First-principles data

## corundum-type In$_{2}$O$_{3}$, under biaxial strain of -0.8% in the (0001) plane
PET-MAD-S 1.6 (machine-learned potential) results
energy relative to the unstrained cell: 1.710 meV/atom
mean in-plane stress, positive in tension: -2.710 GPa

## LiBiCl$_{4}$, two-dimensional structure, under an in-plane biaxial strain of -0.75%
DFT (PBE) results
energy relative to the unstrained cell: 0.379 meV/atom
mean in-plane stress, positive in tension: -0.185 N/m

## GaAlAsSb (space group P3m1), +2.4% uniaxial strain parallel to [1-100]
PET-MAD-S 1.6 (machine-learned potential) results
energy relative to the unstrained cell: 3.998 meV/atom
uniaxial stress, positive in tension: 2.028 GPa

## PdAu3Sn (space group P3m1), -1.5% biaxial strain in the (0001) plane
PET-OMAD-S (machine-learned potential) results
energy relative to the unstrained cell: 4.169 meV/atom
mean in-plane stress, positive in tension: -2.271 GPa

## RbLuSe$_{2}$ (space group R-3m), -1.5% uniaxial strain parallel to [0001]
DFT (PBE) results
energy relative to the unstrained cell: 1.280 meV/atom
uniaxial stress, positive in tension: -0.893 GPa

## Si$_{5}$C$_{4}$Ge (space group Cm), +0.5% uniaxial strain parallel to [100]
PET-OMAD-S (machine-learned potential) results
energy relative to the unstrained cell: 0.363 meV/atom
uniaxial stress, positive in tension: 1.867 GPa

## BiNiO$_{3}$ (space group R3c), under biaxial strain of +1% in the (0001) plane
PET-OMAD-S (machine-learned potential) results
energy relative to the unstrained cell: 1.979 meV/atom
mean in-plane stress, positive in tension: 2.872 GPa

## Hf$_{2}$Zr$_{2}$NbN$_{5}$ (space group R3m), (0001) biaxial strain, ε$_{∥}$ = -4.5%, ε$_{⊥}$ = 0
SevenNet-0 (machine-learned potential) results
energy relative to the unstrained cell: 98.31 meV/atom
mean in-plane stress, positive in tension: -32.67 GPa

## Mn$_{6}$IrPt (space group P-6m2), (0001) biaxial strain, ε$_{∥}$ = +1.5%, ε$_{⊥}$ = 0
vdW-DF-C09 results
remark: doubtful: it includes the strain energy of another functional's geometry
energy relative to the unstrained cell: 30.16 meV/atom

## Cd7HgS8 (space group Cm), -1% biaxial strain in the (010) plane
DFT (PBEsol) results
energy relative to the unstrained cell: 1.394 meV/atom
mean in-plane stress, positive in tension: -0.763 GPa

## NaCl-type SnSe, +1.5% uniaxial strain parallel to [001]
DFT (PBEsol) results
energy relative to the unstrained cell: 2.309 meV/atom
uniaxial stress, positive in tension: 2.001 GPa

## Ta$_{4}$NbC$_{5}$ (space group R-3m), under biaxial strain of +2% in the (0001) plane
SevenNet-0 (machine-learned potential) results
energy relative to the unstrained cell: 10.98 meV/atom
mean in-plane stress, positive in tension: 7.761 GPa

## Pb2ZrHfO6 (space group R3m), +1.6% uniaxial strain along [0001]
DFT (PBE) results
energy relative to the unstrained cell: 1.556 meV/atom
uniaxial stress, positive in tension: 2.326 GPa

## W$_{2}$Mo$_{2}$S$_{7}$Se (space group Cm), under biaxial strain of -2.4% in the (100) plane
PET-OMat-S+D3(BJ) (machine-learned potential) results
energy relative to the unstrained cell: 17.16 meV/atom
mean in-plane stress, positive in tension: -6.688 GPa

## In$_{2}$CTe (space group R3m), +1.5% uniaxial strain parallel to [0001]
SevenNet-l3i5 (machine-learned potential) results
energy relative to the unstrained cell: 1.083 meV/atom
uniaxial stress, positive in tension: 0.880 GPa

## SnCd$_{2}$Se$_{3}$ (space group I4/mmm), under biaxial strain of -2.4% in the (100) plane
PET-OMAD-S (machine-learned potential) results
energy relative to the unstrained cell: 8.777 meV/atom
mean in-plane stress, positive in tension: -2.539 GPa

## chalcopyrite CuGaSe$_{2}$, (001) biaxial strain, ε$_{∥}$ = +1.6%, ε$_{⊥}$ = 0
DFT (PBEsol) results
remark: doubtful
energy relative to the unstrained cell: 4.990 meV/atom

## Pb2SeTe (space group Pmc21), +1.5% biaxial strain in the (100) plane
GFN1-xTB (tight binding) results
energy relative to the unstrained cell: 1.732 meV/atom
mean in-plane stress, positive in tension: 0.597 GPa

## SrTiO$_{3}$ (space group P4mm), under biaxial strain of -0.8% in the (001) plane
DFT (PBE) results
remark: doubtful: it includes the strain energy of another functional's geometry
energy relative to the unstrained cell: 5.587 meV/atom

## SiGe (space group P3m1), -1% uniaxial strain along [0001]
DFT (PBEsol) results
energy relative to the unstrained cell: 1.105 meV/atom
uniaxial stress, positive in tension: -1.607 GPa

## LaAlTa2O8 (space group C2), +1% biaxial strain in the (100) plane
MACE-MPA-0 (machine-learned potential) results
energy relative to the unstrained cell: 1.785 meV/atom
mean in-plane stress, positive in tension: 2.102 GPa

## GeSi$_{5}$N$_{8}$ (space group Pm), ε = +2% along [010], all other strain components zero
PET-OMat-S (machine-learned potential) results
energy relative to the unstrained cell: 6.379 meV/atom
uniaxial stress, positive in tension: 9.159 GPa

## Hf$_{2}$Zr$_{2}$C$_{3}$N (space group R-3m), under biaxial strain of -2.4% in the (0001) plane
PET-OMat-S (machine-learned potential) results
energy relative to the unstrained cell: 23.26 meV/atom
mean in-plane stress, positive in tension: -12.74 GPa

## GeSiN2O (space group Cm), -0.5% biaxial strain in the (001) plane
PBE+D3(BJ) results
energy relative to the unstrained cell: 0.630 meV/atom
mean in-plane stress, positive in tension: -1.300 GPa